DFT results

Compound; Symmetry; System; Functional; Energy of substitution [eV]
TiIrRhIn; I-4m2, #119; Nb(Ti) center, 1 out of 8; hybrid DFT (HSE06); 0.99